DFT results

Q: What does HSE06 give for HgVO3 (mercury vanadium oxide) (P-1)?
A: The calculated VBM–CBM gap is 3.00 eV.